Computed values

bare RuO2(110), ordered monolayer of the thiol C4H10S (R-SH → RS* + H*, R = butyl, H* on a surface anion), 3.4 molecules per nm², 2 per cell by rev-vdW-DF2 (remark: this kind of calculation missed its lab check; r2SCAN+rVV10's magnetism here may be an artefact; such tilts were far too large; without spin, though the layer may be magnetic) -> mean tilt of the tails from the surface normal 52 degrees